Calculated properties

Pt₃CoGe₄ in Pm, no. 6 by DFT-PBEsol -> minimum optical phonon frequency ω_min at the Γ point (imaginary modes negative) 66.48 cm-1
MoRu2Ni in P4/mmm, on the lattice of NbRu2Ni by BEEF-vdW -> calculated E_gap 0.00 eV
Mn₃Cr₃Ge₂ in R32, no. 155 by r2SCAN+rVV10 -> electronic DOS in a window of about ±0.2 eV centered on the Fermi energy 0.997 states/eV per atom
Tl₂PbBr₄ in C2/m, no. 12, uniaxial strain ∥ [100]: -2.4% by DFT-PBEsol -> calculated min. direct gap 1.727 eV
FeCoNi₁₄ in Amm2, no. 38 by DFT-r2SCAN -> electronic DOS in a window of about ±0.4 eV centered on the Fermi energy 1.060 states/eV per atom, spin polarization P close to the Fermi level -74.21 %, largest single-site spin moment (m_max) 3.107 μB
Fe₂Co₇Pd₃ in Cm, no. 8 by SevenNet-0 (machine-learned potential) (remark: doubtful: it relaxed to a cell whose proportions differ from the given one's by over 8%; without LO-TO splitting) -> maximum zone-center phonon frequency (no LO-TO splitting) 284 cm-1
delafossite PtCoO₂ by optB86b-vdW -> electronic DOS in a window of about ±0.2 eV centered on the Fermi energy 0.205 states/eV per atom, mean Fermi speed 5.626 10⁵ m/s
BaCaZn₂Sn₂ in Imm2, no. 44, under 1 GPa pressure by DFT-r2SCAN -> maximum first-shell Ba–neighbour separation r_max 3.538 angstrom, relative change in volume ΔV/V0 -2.396 %
Cr2Co3Cu in P4/mmm by SevenNet-0 (machine-learned potential) -> G_VRH 49.23 GPa, VRH Young's modulus 134.1 GPa, C11 262.6 GPa, C12 59.46 GPa, C13 149.9 GPa, C33 230.5 GPa
Cu₂PbTe₃ in Imm2, no. 44 by PBEsol+D3 (remark: doubtful: it includes the strain energy of another functional's geometry) -> E_form 0.00 eV atom⁻¹
Sr₂CuN₂O₈ in C2/m, no. 12 by DFT-PBEsol (remark: doubtful) -> mean atomic volume 12.7 Å³ per atom
Ti₃RuZn₂ in P4/mmm, no. 123 by DFT-PBEsol -> bulk elastic modulus 154 GPa
C₄H₈N₂O₄ in C2/m, no. 12, strained +3.6% in shear between [100] and [010] by HSE06+D3 -> calculated E_gap 4.43 eV
UGa in Cmmm, no. 65, Cmmm symmetry prior to relaxation by DFT-PBEsol (remark: doubtful) -> calculated E_gap 0.00 eV
Pd₈Te in I4/mmm, no. 139, uniaxial strain ∥ [110]: +0.75% by BEEF-vdW -> electronic DOS in a window of about ±0.2 eV centered on the Fermi energy 1.045 states/eV per atom
AgAuSnO₂ in C2/c, no. 15 by MACE-MPA-0 (machine-learned potential) -> G_VRH 10.91 GPa, VRH Young's modulus 29.65 GPa, ν (Hill average) 0.358, aggregate compressional wave velocity VP 2.391 km/s, polycrystalline transverse sound velocity 1.124 km/s, elastic Debye temperature θD 145.0 K
Cu₂HgGeSe₂Te₂ in P1, no. 1 by DFT-PBEsol -> E_form -0.13 eV atom⁻¹
ordered Cd₀.₁₂₅Zn₀.₈₇₅ in Fm3̄m, no. 225 by DFT-HSE06 -> calculated E_gap 0.00 eV
Sr₂TiRuO₆ in Fm3̄m, no. 225 by r2SCAN+SOC -> magnetic moment 0.20 μB/atom
Pt₂Co₃In₃ in P6̄2m, no. 189 by optPBE-vdW (remark: doubtful: it includes the strain energy of another functional's geometry) -> E_form 0.01 eV atom⁻¹
Ag₃Pd₅ in C2/m, no. 12, ordering with C2/m symmetry, 54% of pairs unlike by DFT-r2SCAN -> crystal density 11.29 g/cm3, average nearest-neighbor distance 2.784 angstrom, cell length a 19.09 angstrom, unit-cell parameter b 2.784 angstrom, lattice constant c 4.891 angstrom, conventional unit-cell parameter β 104.3 deg
PoCl₂ in P4/mmm, no. 123, initialized in the P4/mmm phase by PET-MAD-S 1.6 (machine-learned potential) -> E_form -0.30 eV atom⁻¹
ScRh4In3 in Pmmm, -3% uniaxial strain along [010] by CHGNet 0.3.0 (machine-learned potential) -> mean atomic volume 17.0 Å³ per atom
PbMn₂F₆ in P3̄1m, no. 162, in the PbCo₂F₆ lattice by DFT-PBEsol -> magnetic moment 1.11 μB/atom
AgZnNbO₄ in I4̄, no. 82, biaxial ε∥ = +0.75%, (001) plane by PET-OMat-S+D3(BJ) (machine-learned potential) -> E_strain 0.150 meV atom⁻¹, mean biaxial stress (tension positive) 0.196 GPa
HfPt2Ni in I4/mmm by DFT-PBEsol -> E_form -0.88 eV atom⁻¹
Mn₄Co₃Ni in P4/mmm, no. 123 by DFT (LDA) -> mL (most magnetic element) 0.015 μB, ν (Hill average) 0.298, aggregate compressional wave velocity VP 6.452 km/s, polycrystalline transverse sound velocity 3.461 km/s, elastic Debye temperature θD 519.9 K
In₂Al₂B₃N₇ in Imm2, no. 44 by DFT-PBEsol -> me* 0.31 m_e
ZrTiSi₂Se₂ in P4mm, no. 99 by HSE12 -> calculated E_gap 0.00 eV
RaSrO₄ in C2/m, no. 12, under 12 GPa pressure by DFT-HSE06 -> calculated min. direct gap 4.295 eV
SnMoS₂Se₂ in C2/m, no. 12 by DFT-HSE06 -> electronic DOS in a window of about ±0.2 eV centered on the Fermi energy 0.439 states/eV per atom
RuRh₂In₃ in I4/mmm, no. 139, +2.25% biaxial strain in (001), no Poisson relaxation by DFT-PBEsol -> electronic DOS in a window of about ±0.4 eV centered on the Fermi energy 0.376 states/eV per atom, E_strain 18.50 meV atom⁻¹, mean biaxial stress (tension positive) 7.923 GPa